Computed values

HSE06 hybrid DFT gives AgGaP2S6 (P2/c) a computed energy band gap of 2.38 eV.
r2SCAN meta-GGA predicts that LiNi$_2$F$_5$ (I4$_1$/amd, no. 141) has a computed minimum vertical gap between the valence and conduction bands of 2.89 eV.